Relaxed structures from a DFT study of a Ga vacancy near the interface of pseudomorphic In0.5Ga0.5As on InP(001)

They can include metastable forms and reference structures, such as a clean host or a free molecule. Learned potentials proposed many of the starting structures, and made any amorphous part.

A periodic cell (As112Ga47In144P80, charge +3), relaxed in HSE06:
383
Lattice="11.8138 11.8138 0 -11.8138 11.8138 0 0 0 35.5036" pbc="T T T"
As -1.537 1.579 0.739
As 1.536 4.346 0.742
As -7.447 7.486 0.742
As -1.539 7.489 0.747
As 4.369 7.485 0.74
As -4.375 10.259 0.743
As 1.531 10.255 0.742
As 7.439 10.253 0.737
As -7.442 13.391 0.742
As -1.539 13.394 0.744
As 4.366 13.395 0.742
As -4.371 16.158 0.739
As 1.53 16.16 0.741
As 7.438 16.163 0.741
As -1.538 19.297 0.739
As 1.535 22.064 0.739
In 0.004 0.012 2.157
Ga -2.952 2.97 2.211
Ga 2.956 2.964 2.216
In -5.911 5.92 2.166
In 0.003 5.919 2.163
In 5.905 5.913 2.158
Ga -8.864 8.87 2.22
Ga -2.958 8.88 2.219
Ga 2.949 8.87 2.213
Ga 8.858 8.871 2.21
In -5.907 11.828 2.171
In -0.004 11.825 2.165
In 5.905 11.824 2.157
Ga -2.956 14.779 2.221
Ga 2.947 14.78 2.219
In -0.004 17.73 2.165
As -1.598 4.47 3.662
As 4.313 4.467 3.667
As -4.32 7.382 3.663
As 1.599 7.371 3.669
As -7.507 10.372 3.667
As -1.602 10.382 3.671
As 4.302 10.378 3.659
As 10.218 10.374 3.657
As -10.215 13.275 3.662
As -4.311 13.283 3.674
As 1.588 13.282 3.668
As 7.499 13.284 3.656
As -1.601 16.283 3.671
As 4.298 16.287 3.666
As -4.311 19.181 3.659
As 1.591 19.182 3.668
In 0.009 2.973 5.088
Ga -2.95 5.94 5.127
Ga 2.954 5.915 5.144
In -5.917 8.874 5.112
In -0.007 8.871 5.095
In 5.892 8.861 5.075
Ga -8.857 11.83 5.144
Ga 2.946 11.828 5.139
Ga 8.871 11.843 5.119
In -5.909 14.783 5.109
In -0.009 14.78 5.109
In 5.9 14.785 5.087
Ga -2.958 17.737 5.146
In -0.006 20.687 5.095
Ga -2.959 11.832 5.157
Ga 2.944 17.736 5.155
As 1.588 4.433 6.6
As -4.341 4.469 6.569
As -1.585 7.408 6.601
As 4.327 7.407 6.606
As -10.226 10.329 6.595
As -4.326 10.339 6.603
As 7.486 10.346 6.559
As 1.57 10.351 6.596
As -7.487 13.308 6.604
As -1.594 13.326 6.617
As 4.308 13.327 6.594
As 10.233 13.319 6.592
As -4.316 16.253 6.615
As 1.571 16.25 6.611
As -1.587 19.222 6.609
As 4.302 19.226 6.615
In 0.034 0.032 8.031
Ga -2.931 3.041 7.992
Ga 2.921 8.862 8.036
Ga 8.844 8.902 8.013
In 5.912 11.828 7.999
Ga 2.959 2.966 8.054
In -5.916 5.934 8.063
In 0.007 5.925 8.051
In 5.905 5.911 8.065
Ga -8.874 8.876 8.089
Ga -2.958 8.873 8.061
In -5.906 11.821 8.065
In -0.019 11.825 8.066
Ga -2.962 14.785 8.094
Ga 2.941 14.784 8.071
In -0.009 17.733 8.077
As 4.321 4.435 9.547
As -1.586 4.451 9.535
As -4.319 7.398 9.536
As 1.593 7.394 9.547
As -7.495 10.344 9.546
As -1.601 10.346 9.54
As 10.233 10.331 9.533
As 4.281 10.414 9.508
As -10.21 13.3 9.542
As 1.571 13.308 9.541
As 7.451 13.393 9.452
As 4.296 16.273 9.537
As -4.316 13.292 9.55
As -1.6 16.281 9.576
As -4.266 19.228 9.567
As 1.557 19.212 9.57
Ga 9.163 12.191 10.641
In 5.606 8.602 10.753
In 0.028 2.986 10.985
Ga -2.946 5.939 10.992
Ga 2.922 5.874 10.997
In -5.903 8.869 11.012
In -0.022 8.86 10.998
Ga -8.842 11.825 11.003
Ga -2.96 11.811 11.016
Ga 2.884 11.82 11.02
In -5.914 14.754 11.009
In -0.019 14.772 11.024
In 5.908 14.845 11.012
Ga 2.944 17.742 11.023
Ga -2.969 17.712 11.079
In 0.002 20.7 11.07
As 4.284 13.331 12.425
As 1.577 4.437 12.506
As -4.325 4.483 12.477
As 4.283 7.332 12.548
As -1.589 7.383 12.485
As -10.194 10.345 12.491
As -4.323 10.346 12.487
As 1.55 10.348 12.485
As -7.487 13.277 12.492
As -1.589 13.278 12.488
As 10.242 13.296 12.501
As -4.325 16.223 12.502
As 1.565 16.268 12.482
As 4.328 19.195 12.483
As -1.588 19.2 12.595
Ga -2.971 3.007 13.903
Ga -8.831 8.854 13.949
Ga -2.959 8.864 13.937
Ga 2.886 8.863 13.929
As 8.72 8.882 13.908
Ga -8.862 14.745 13.934
In -5.914 5.929 13.995
In -0.02 5.912 13.978
In -5.901 11.806 13.984
In -0.022 11.817 13.998
Ga -2.95 14.737 13.955
Ga 2.92 14.802 13.956
In -5.883 17.683 13.995
In 0.006 23.573 13.963
In 0.033 17.691 14.064
In 5.598 12.078 14.246
As -1.601 4.394 15.424
As 4.309 4.391 15.433
As -4.306 7.411 15.43
As 1.583 7.397 15.433
As -7.493 10.308 15.433
As -1.604 10.305 15.432
As -10.239 13.289 15.42
As -4.31 13.3 15.437
As 1.605 13.298 15.427
As 7.553 13.287 15.4
As -1.576 16.171 15.445
As 4.327 16.207 15.428
As 1.648 19.2 15.442
As -1.6 22.01 15.417
As 4.277 10.242 15.463
As -4.238 19.168 15.472
In -0.003 2.939 16.922
Ga -2.957 5.905 16.869
Ga 2.949 5.892 16.871
In -5.899 8.857 16.937
In -0.016 8.852 16.931
Ga 8.848 11.743 16.883
Ga -8.862 11.797 16.87
Ga -2.954 11.802 16.886
Ga 2.926 11.811 16.917
In -5.907 14.745 16.934
In 5.913 14.758 16.94
Ga -2.874 17.647 16.937
Ga 2.984 17.696 16.905
In 5.939 8.841 16.955
In 0.022 14.733 16.96
In 0.044 20.589 16.964
As 1.531 4.509 18.348
As 4.383 7.266 18.344
As -10.283 10.417 18.349
As 10.279 13.155 18.323
As -4.357 4.504 18.35
As -1.539 7.276 18.355
As -4.369 10.423 18.364
As 1.525 10.406 18.368
As 7.444 10.407 18.383
As -7.451 13.184 18.353
As -1.533 13.179 18.367
As 4.381 13.182 18.36
As -4.374 16.317 18.362
As 1.548 16.321 18.367
As -1.517 19.077 18.398
As 4.388 19.096 18.365
In -2.953 8.849 19.923
In 2.965 8.844 19.919
In -2.948 14.749 19.932
In 8.865 14.734 19.91
In -8.863 14.755 19.918
In 2.961 14.756 19.936
In 2.957 20.66 19.923
In -0.001 5.893 19.964
In -5.91 11.804 19.968
In -0.003 11.802 19.985
In 5.902 11.805 19.991
In -5.902 17.705 19.979
In 0.025 17.691 20.003
In 5.915 17.702 19.973
In -2.943 20.651 19.953
In 0 23.608 19.968
P 1.467 1.486 21.403
P -1.47 4.385 21.396
P -4.431 7.389 21.409
P 1.476 7.39 21.401
P 7.377 7.389 21.422
P -7.379 10.306 21.408
P -1.471 10.299 21.415
P 4.437 10.298 21.416
P -4.439 13.3 21.412
P 1.477 13.298 21.415
P 7.385 13.298 21.413
P -7.38 16.209 21.407
P -1.468 16.204 21.422
P 4.445 16.209 21.416
P 1.483 19.21 21.422
P -1.465 22.119 21.419
In 0.001 2.942 22.909
In -2.948 5.889 22.869
In 2.954 5.896 22.875
In -5.905 8.848 22.907
In 0.007 8.846 22.91
In 5.909 8.849 22.923
In -8.861 11.804 22.872
In -2.953 11.802 22.876
In 2.956 11.801 22.882
In 8.864 11.802 22.885
In -5.906 14.757 22.912
In 0.006 14.752 22.921
In 5.914 14.756 22.918
In -2.948 17.706 22.886
In 2.965 17.709 22.884
In 0.007 20.662 22.922
P -4.419 4.428 24.359
P 1.481 4.427 24.354
P -1.478 7.362 24.351
P 4.423 7.365 24.359
P -10.329 10.339 24.36
P -4.426 10.333 24.354
P 1.483 10.332 24.359
P 7.39 10.335 24.363
P -7.391 13.275 24.355
P -1.482 13.271 24.359
P 4.429 13.273 24.359
P 10.335 13.276 24.36
P -4.427 16.241 24.36
P 1.486 16.242 24.36
P -1.48 19.182 24.362
P 4.431 19.183 24.361
In -5.901 5.9 25.837
In 0.002 5.898 25.835
In -2.95 8.85 25.829
In -8.856 8.854 25.837
In 2.955 8.852 25.838
In -5.906 11.806 25.832
In 0.002 11.804 25.837
In 5.909 11.807 25.841
In -8.86 14.76 25.834
In -2.952 14.758 25.836
In 2.958 14.759 25.837
In 8.864 14.76 25.839
In -5.906 17.713 25.838
In 0.005 17.713 25.838
In -2.95 20.667 25.84
In 0.003 23.622 25.839
P -1.474 4.426 27.304
P -4.428 7.379 27.302
P 1.475 7.377 27.302
P -7.381 10.333 27.302
P -1.476 10.329 27.3
P 4.431 10.332 27.304
P -10.338 13.287 27.303
P -4.433 13.284 27.3
P 1.476 13.284 27.301
P 7.384 13.287 27.305
P -7.384 16.238 27.302
P -1.475 16.238 27.301
P 4.434 16.239 27.302
P -4.432 19.192 27.303
P 1.478 19.193 27.303
P -1.474 22.147 27.304
In 0.002 2.951 28.778
In -2.951 5.905 28.778
In 2.954 5.903 28.777
In -5.904 8.857 28.774
In 0 8.856 28.776
In 5.908 8.857 28.777
In -8.858 11.811 28.776
In -2.952 11.809 28.773
In 2.954 11.811 28.777
In 8.862 11.812 28.779
In -5.906 14.763 28.774
In 0.002 14.763 28.774
In 5.909 14.765 28.778
In -2.952 17.717 28.776
In 2.957 17.718 28.776
In 0.003 20.671 28.776
P -1.482 1.485 30.248
P -4.425 4.424 30.248
P 1.481 4.423 30.248
P -7.388 7.391 30.246
P -1.482 7.391 30.248
P 4.423 7.39 30.247
P -10.331 10.33 30.247
P -4.425 10.329 30.245
P 1.48 10.329 30.246
P 7.388 10.33 30.247
P -7.389 13.297 30.246
P -1.483 13.296 30.244
P 4.424 13.298 30.247
P -4.426 16.236 30.244
P 1.482 16.236 30.244
P -1.482 19.204 30.245
In 0.002 0.002 31.698
In -2.953 2.957 31.737
In 2.955 2.955 31.735
In -5.906 5.91 31.699
In 0 5.909 31.699
In 5.907 5.907 31.696
In -8.859 8.862 31.734
In -2.953 8.863 31.736
In 2.953 8.862 31.735
In 8.861 8.862 31.734
In -5.906 11.815 31.696
In 0 11.815 31.697
In 5.907 11.816 31.697
In -2.953 14.768 31.731
In 2.953 14.769 31.735
In 0.001 17.722 31.695
P -1.472 4.458 33.195
P 4.436 4.455 33.192
P -4.438 7.368 33.195
P 1.469 7.367 33.194
P -7.378 10.363 33.192
P -1.473 10.364 33.193
P 4.434 10.363 33.192
P 10.342 10.362 33.191
P -10.343 13.273 33.193
P -4.437 13.273 33.19
P 1.468 13.273 33.192
P 7.375 13.274 33.193
P -1.472 16.269 33.19
P 4.434 16.27 33.192
P -4.437 19.179 33.19
P 1.47 19.179 33.191
In 0.002 2.96 34.636
In -5.908 8.868 34.64
In -0.002 8.867 34.638
In 5.906 8.865 34.633
In -5.906 14.772 34.635
In -0.002 14.773 34.636
In 5.905 14.774 34.637
In 0 20.679 34.634
In -2.953 5.917 34.686
In 2.954 5.913 34.682
In -8.858 11.82 34.684
In -2.954 11.823 34.684
In 2.952 11.82 34.683
In 8.861 11.821 34.681
In -2.953 17.726 34.681
In 2.952 17.727 34.684

A periodic cell (As112Ga47In144P80, charge +2, net moment 1 μB), relaxed in HSE06:
383
Lattice="11.8138 11.8138 0 -11.8138 11.8138 0 0 0 35.5036" pbc="T T T"
As -1.538 1.582 0.745
As 1.537 4.353 0.749
As -7.45 7.491 0.75
As 4.369 7.49 0.746
As 1.53 10.259 0.748
As 7.438 10.258 0.743
As -7.443 13.397 0.748
As 4.365 13.399 0.747
As -4.375 16.165 0.745
As 1.526 16.167 0.748
As 7.437 16.167 0.748
As -1.541 19.302 0.744
As 1.532 22.071 0.744
As -1.538 7.494 0.754
As -4.377 10.269 0.755
As -1.543 13.4 0.752
In 0.002 0.017 2.17
Ga -2.952 2.973 2.222
Ga 2.958 2.972 2.228
In -5.911 5.925 2.175
In 0.006 5.928 2.176
In 5.906 5.923 2.171
Ga -8.868 8.877 2.23
Ga -2.954 8.887 2.231
Ga 2.952 8.877 2.224
Ga 8.856 8.876 2.22
In -5.908 11.842 2.189
In -0.005 11.831 2.175
In 5.904 11.83 2.168
Ga -2.96 14.788 2.233
Ga 2.946 14.785 2.227
In -0.009 17.737 2.177
As -1.596 4.475 3.669
As 4.314 4.476 3.678
As -4.319 7.388 3.67
As 1.602 7.381 3.681
As -7.509 10.379 3.676
As -1.599 10.388 3.684
As 4.303 10.385 3.67
As 10.213 10.38 3.667
As -10.214 13.283 3.67
As -4.319 13.304 3.693
As 1.586 13.288 3.675
As 7.499 13.288 3.667
As -1.61 16.294 3.683
As 4.297 16.294 3.672
As -4.313 19.192 3.672
As 1.582 19.194 3.679
In 0.012 2.981 5.102
Ga -2.946 5.946 5.138
In -5.916 8.882 5.122
In 0.006 8.886 5.117
In 5.898 8.879 5.099
Ga 8.864 11.841 5.14
In -5.903 14.817 5.145
In -0.013 14.788 5.116
In 5.9 14.791 5.098
In -0.017 20.695 5.117
Ga 2.962 5.928 5.162
Ga -8.857 11.838 5.156
Ga -2.961 11.843 5.165
Ga 2.944 11.836 5.152
Ga -2.966 17.748 5.169
Ga 2.94 17.744 5.161
As 1.592 4.443 6.61
As -4.336 4.473 6.575
As -1.579 7.414 6.608
As 4.333 7.421 6.623
As -10.229 10.339 6.606
As -4.324 10.345 6.611
As 1.587 10.358 6.623
As 7.487 10.355 6.592
As -7.484 13.319 6.614
As -1.603 13.338 6.622
As 4.306 13.336 6.599
As 10.235 13.324 6.598
As 1.565 16.263 6.613
As -1.604 19.237 6.632
As 4.303 19.23 6.617
As -4.334 16.304 6.664
Ga -2.93 3.04 8.006
In 5.887 11.828 8.027
In 0.031 0.041 8.05
Ga 2.969 2.981 8.068
In -5.916 5.936 8.069
In 0.014 5.936 8.067
Ga -8.875 8.88 8.095
Ga -2.954 8.877 8.072
Ga 2.955 8.873 8.08
Ga 8.819 8.89 8.073
In -5.904 11.83 8.075
In -0.025 11.834 8.067
Ga -2.969 14.806 8.101
Ga 2.932 14.792 8.073
In -0.019 17.741 8.083
In 5.911 5.997 8.151
As -1.58 4.454 9.54
As -4.316 7.396 9.54
As -7.492 10.347 9.549
As -1.596 10.348 9.547
As 10.233 10.34 9.545
As -10.201 13.309 9.547
As 1.549 13.328 9.535
As 7.449 13.397 9.454
As 4.295 16.275 9.534
As 4.329 4.452 9.559
As 1.6 7.405 9.557
As 4.303 10.404 9.552
As -4.316 13.303 9.556
As -1.617 16.303 9.584
As 1.556 19.216 9.573
As 7.474 7.534 9.684
Ga 9.129 12.173 10.671
In 0.041 2.998 10.994
Ga -2.949 5.929 11.002
Ga 2.963 5.921 11.006
In -5.901 8.868 11.014
In -0.008 8.873 11.016
Ga -8.837 11.829 11.008
Ga -2.957 11.817 11.016
Ga 2.896 11.849 10.991
In -5.907 14.771 11.021
In -0.031 14.79 11.025
In 5.886 14.827 11.016
Ga 2.942 17.738 11.021
Ga -2.994 17.762 11.061
In 0 20.703 11.076
In 5.845 9.031 11.165
As 4.306 13.289 12.43
As -4.321 4.456 12.475
As 1.6 4.459 12.502
As -1.586 7.38 12.482
As 4.324 7.389 12.526
As -10.188 10.343 12.492
As -4.319 10.345 12.487
As 1.582 10.347 12.484
As -7.482 13.283 12.493
As -1.586 13.279 12.489
As 10.254 13.298 12.494
As -4.321 16.247 12.506
As 1.588 16.247 12.482
As 4.333 19.188 12.481
As -1.576 19.189 12.594
In 5.829 11.674 13.819
Ga -8.825 8.848 13.946
Ga 2.905 8.832 13.95
Ga -2.956 8.858 13.936
As 8.73 8.872 13.907
Ga -2.951 14.745 13.946
Ga -8.864 14.752 13.933
Ga 2.956 14.759 13.946
Ga 8.822 14.765 13.917
In -5.906 5.91 13.982
In -0.03 5.893 13.976
In -5.899 11.807 13.981
In -0.007 11.802 13.979
In -5.907 17.703 13.985
In 0.004 23.569 13.96
In 0.049 17.675 14.052
As 7.484 13.165 15.28
As -1.617 4.37 15.413
As 4.309 4.391 15.433
As -4.306 7.399 15.423
As 1.565 7.379 15.434
As -7.49 10.305 15.43
As -1.599 10.303 15.425
As 4.309 10.253 15.407
As -10.239 13.287 15.415
As -4.307 13.302 15.432
As 1.613 13.286 15.416
As -1.569 16.168 15.44
As 4.334 16.19 15.415
As 1.655 19.19 15.438
As -1.592 22.006 15.419
As -4.241 19.16 15.472
Ga 8.826 11.754 16.834
In 5.921 14.668 16.85
In -0.012 2.931 16.915
Ga -2.965 5.88 16.861
Ga 2.939 5.885 16.867
In -5.896 8.847 16.927
In -0.02 8.842 16.928
In 5.916 8.841 16.928
Ga -8.861 11.796 16.863
Ga -2.95 11.798 16.874
Ga 2.966 11.796 16.867
In -5.906 14.745 16.927
In 0.03 14.72 16.943
Ga -2.872 17.645 16.925
Ga 2.994 17.68 16.892
In 0.05 20.583 16.954
As -4.379 4.451 18.299
As 1.526 4.497 18.345
As -1.548 7.261 18.347
As 4.382 7.258 18.337
As -10.279 10.41 18.344
As 1.545 10.401 18.338
As 10.263 13.142 18.303
As -7.449 13.18 18.348
As 4.386 13.165 18.342
As -4.366 10.416 18.355
As 7.445 10.396 18.357
As -1.527 13.171 18.359
As -4.368 16.311 18.359
As 1.552 16.311 18.357
As -1.513 19.072 18.391
As 4.392 19.085 18.356
In -2.954 8.837 19.912
In 2.962 8.837 19.905
In -8.866 14.747 19.911
In -2.943 14.741 19.922
In 2.97 14.74 19.914
In 8.858 14.727 19.887
In 5.922 17.668 19.938
In -2.949 20.649 19.932
In 2.961 20.651 19.912
In -0.011 23.601 19.949
In -0.005 5.885 19.955
In -5.908 11.797 19.958
In 0.013 11.786 19.96
In 5.908 11.789 19.968
In -5.902 17.699 19.967
In 0.029 17.682 19.99
P 1.46 1.475 21.393
P -1.477 4.374 21.385
P -4.436 7.368 21.389
P 1.474 7.383 21.394
P 7.378 7.383 21.412
P -7.377 10.298 21.401
P -1.466 10.291 21.401
P 4.438 10.29 21.405
P -4.436 13.293 21.406
P 1.481 13.288 21.402
P 7.383 13.287 21.401
P -7.38 16.202 21.401
P -1.465 16.197 21.416
P 4.447 16.198 21.404
P 1.485 19.202 21.415
P -1.468 22.11 21.41
In -0.004 2.934 22.897
In -2.951 5.88 22.857
In 2.953 5.89 22.865
In -5.903 8.832 22.891
In 0.006 8.839 22.9
In 5.908 8.842 22.912
In -8.864 11.796 22.861
In -2.949 11.793 22.863
In 2.958 11.793 22.87
In 8.862 11.796 22.873
In 0.01 14.742 22.908
In 5.915 14.745 22.905
In -5.906 14.75 22.903
In -2.948 17.701 22.875
In 2.968 17.7 22.871
In 0.006 20.656 22.91
P 1.478 4.42 24.346
P -1.481 7.355 24.343
P -4.425 10.322 24.342
P -7.393 13.268 24.347
P -4.422 4.42 24.352
P 4.422 7.36 24.354
P -10.331 10.332 24.355
P 1.482 10.326 24.352
P 7.389 10.329 24.357
P -1.48 13.264 24.352
P 4.429 13.266 24.353
P 10.332 13.269 24.355
P -4.426 16.235 24.354
P 1.487 16.235 24.352
P -1.48 19.176 24.356
P 4.431 19.175 24.354
In 0 5.893 25.827
In -2.951 8.844 25.822
In 2.954 8.847 25.832
In -5.906 11.798 25.821
In 0.002 11.798 25.83
In 5.909 11.802 25.835
In -8.861 14.755 25.826
In -2.951 14.753 25.828
In 2.959 14.754 25.831
In 8.862 14.755 25.833
In -5.906 17.708 25.832
In 0.006 17.707 25.831
In 5.913 17.707 25.831
In -2.951 20.663 25.834
In 2.958 20.662 25.829
In 0.002 23.617 25.832
P -1.476 4.422 27.301
P -4.429 7.375 27.299
P 1.472 7.373 27.299
P -7.382 10.329 27.297
P -1.478 10.324 27.296
P 4.429 10.328 27.301
P -10.339 13.283 27.3
P -4.434 13.278 27.294
P 1.475 13.281 27.298
P 7.382 13.283 27.303
P -7.386 16.234 27.298
P -1.476 16.234 27.297
P 4.433 16.236 27.3
P -4.433 19.189 27.3
P 1.477 19.189 27.299
P -1.476 22.144 27.302
In 0.001 2.949 28.775
In -2.952 5.902 28.776
In 2.953 5.901 28.774
In -5.905 8.855 28.772
In -0.001 8.854 28.773
In 5.907 8.855 28.775
In -8.858 11.808 28.773
In -2.954 11.806 28.77
In 2.954 11.809 28.776
In 8.862 11.81 28.777
In -5.907 14.759 28.769
In 0.001 14.761 28.772
In 5.908 14.764 28.777
In -2.952 17.714 28.773
In 2.956 17.716 28.774
In 0.003 20.669 28.774
P -1.484 1.484 30.248
P 1.48 4.422 30.248
P -7.389 7.39 30.246
P -1.485 7.39 30.249
P 4.421 7.389 30.246
P -4.427 10.328 30.245
P 1.478 10.328 30.246
P 7.386 10.329 30.247
P -7.39 13.296 30.245
P -1.485 13.294 30.243
P 4.422 13.297 30.247
P -4.428 16.234 30.242
P 1.48 16.235 30.245
P 7.387 16.238 30.25
P -1.484 19.202 30.244
P 1.482 22.143 30.246
In 0.002 0.002 31.7
In -2.953 2.957 31.739
In 2.954 2.955 31.736
In -5.906 5.912 31.704
In 0 5.909 31.701
In 5.907 5.907 31.696
In -8.859 8.863 31.737
In -2.955 8.864 31.739
In 2.952 8.862 31.736
In 8.86 8.861 31.735
In -5.907 11.815 31.698
In -0.002 11.816 31.7
In 5.906 11.816 31.7
In -2.954 14.768 31.733
In 2.952 14.77 31.738
In 0 17.722 31.698
P -1.473 4.459 33.199
P 4.434 4.457 33.194
P -4.44 7.372 33.202
P 1.468 7.369 33.196
P -7.379 10.364 33.196
P -1.475 10.366 33.198
P 4.432 10.365 33.194
P 10.341 10.364 33.193
P -10.345 13.275 33.196
P -4.439 13.275 33.193
P 1.465 13.275 33.196
P 7.374 13.276 33.196
P -1.474 16.27 33.192
P 4.432 16.273 33.196
P -4.439 19.181 33.192
P 1.468 19.181 33.193
In 0.003 2.965 34.644
In -0.001 8.87 34.644
In 5.905 8.868 34.639
In -5.907 14.776 34.641
In -0.004 14.776 34.644
In 5.905 14.777 34.643
In -0.001 20.682 34.641
In -2.952 5.92 34.694
In 2.955 5.916 34.688
In -5.908 8.875 34.651
In -8.859 11.824 34.69
In -2.955 11.827 34.691
In 2.951 11.823 34.689
In 8.861 11.823 34.687
In -2.955 17.729 34.686
In 2.95 17.731 34.691
